Computed values

SevenNet-0 (machine-learned potential) gives FeZrO3 (R3c) an arithmetic mean of the Voigt and Reuss shear moduli of 44.59 GPa, a polycrystalline Young's modulus (Hill) of 120.6 GPa, a C11 of 210.2 GPa, a C12 of 119.0 GPa, a C13 of 102.1 GPa and a C33 of 169.7 GPa.

SevenNet-l3i5 (machine-learned potential) predicts that Ce3ZrO8 (C2/m, No. 12) (pressure: 5 GPa) has a lowest q = 0 optical phonon frequency ν_opt (minus sign if imaginary) of 75.11 cm^-1.

MACE-MPA-0 (machine-learned potential) predicts that InGaPAs (R3m, No. 160) (uniaxial strain ∥ [11-20]: -1.5%) has a strain-induced change in total energy of 1.397 meV per atom and a uniaxial stress σ (positive in tension) of -1.195 GPa.

PBE+D3(BJ) predicts that HfPtSe4 (P2/m, No. 10) (uniaxial strain ∥ [001]: +1%) has a unit-cell edge length a of 5.859 Å, a lattice parameter b of 3.737 Å, a cell length c of 6.171 Å, a D_calc of 8.478 g/cm³, a mean nearest-neighbour distance of 2.576 Å and a shortest Pt–X distance (X in the first shell) of 2.545 Å.

GGA-PBEsol predicts that alpha-Zr2N2S has a hole conductivity effective mass (directional harmonic mean) of 0.412 m_0.

PET-OMat-S (machine-learned potential) predicts that HfRh3 (Pm-3m) has a ΔHf of -0.75 eV per atom.

rev-vdW-DF2 predicts that VTiGe2Si2 (F222, No. 22) has a DOS within ~0.2 eV of EF of 0.375 states/eV per atom.

r2SCAN+D3(BJ) predicts that Hf2ZrTiS2Se6 (Cm, No. 8) ((100) in-plane biaxial strain of -1.5%) has a unit-cell edge length a of 25.32 Å, a lattice parameter b of 3.622 Å, a cell length c of 6.268 Å, a D_calc of 6.164 g/cm³, a mean nearest-neighbour distance of 2.571 Å and a shortest Hf–X distance (X in the first shell) of 2.522 Å.

r²SCAN gives GaIn3O6 (R-3, No. 148) a C33 of 181.0 GPa, a C44 of 58.37 GPa, a Poisson's ratio (Voigt–Reuss–Hill average) of 0.292, an isotropic aggregate VP of 5.920 km s⁻¹, a transverse sound velocity vt of the polycrystalline aggregate of 3.211 km s⁻¹ and a θD from elastic constants of 460.9 K.

MACE-MPA-0 (machine-learned potential) gives inverse Heusler Mn2CoAl (remark: without LO-TO splitting) a highest-frequency Γ mode without LO–TO splitting of 277 cm^-1.

r²SCAN gives FeS (P6_3/mmc, No. 194) a DOS within ~0.2 eV of EF of 0.762 states/eV per atom and a mean Fermi speed of 3.053 10⁵ m/s.

GGA-PBEsol gives GaSb a V/N of 28.6 A^3/atom.

GGA-PBE predicts that rock-salt VC (Fm-3m) has a DOS within ~0.2 eV of EF of 0.573 states/eV per atom and a mean Fermi speed of 4.611 10⁵ m/s.

MACE-MPA-0 (machine-learned potential) predicts that InGa3Al2N6 (P-4m2, No. 115) has a bulk modulus B0 of 161 GPa.

GGA-PBE gives CSi11 (Cm, No. 8) a D_calc of 2.399 g/cm³, a mean nearest-neighbour distance of 2.214 Å, a unit-cell edge length a of 16.29 Å, a lattice parameter b of 3.736 Å, a cell length c of 7.501 Å and a lattice parameter β (conventional cell) of 103.3 °.

revPBE gives Ba2LaTaO6 (C2/m, No. 12) (remark: doubtful: it includes the strain energy of another functional's geometry) a ΔHf of -2.94 eV per atom.